Calculated properties

| Formula | Case | Functional | Remark | Core-level C 1s binding-energy shift (relative to C bonded to 3 H and C in gaseous EtCOOH) [eV] | Initial-state part of the C 1s shift (relative to C bonded to 3 H and C in gaseous EtCOOH) [eV] | Final-state (screening) part of the C 1s shift (relative to C bonded to 3 H and C in gaseous EtCOOH) [eV] |
|---|---|---|---|---|---|---|
| dried a-SiO2 slab with a free OH coverage of 1.4 nm⁻² and strained Si exposed at the surface | C atom (in C3H5O2; bonded to 3 H and C) of reacted EtCOOH (split into C3H5O2 (on Si) and H (on O)), coverage 0.69 per nm² | r2SCAN ΔSCF on r2SCAN+rVV10 geometries | not checked against measurements; one small patch, and a learned potential made the glass; the surface is metastable, as it has a lower form; other products may be lower | 0.25 | 0.86 | -0.61 |